First-principles data

We ran WC on CaTiF6 (calcium titanium fluoride) [Fm-3m] (under biaxial strain of +2% in the (001) plane) (remark: doubtful) and found that its directional harmonic mean hole mass ⟨1/mh*⟩⁻¹ is 5.234 m_e.

We ran PET-MAD-S 1.6 (machine-learned potential) on Y2Au2ZnHg2 intermetallic [P-1] (P-1-type order, 75% pairs of dissimilar atoms) and found that its atomic volume is 21.7 Å3/atom.